Computed values

[PBEsol on HSE06 bands with spin–orbit coupling] Al₂PAs (space group P4̄m2, No. 115), +2.4% axial strain in the [001] direction (remark: doubtful): electron mobility at 300 K (across the stress, on average) = 521.7 cm²/(V s)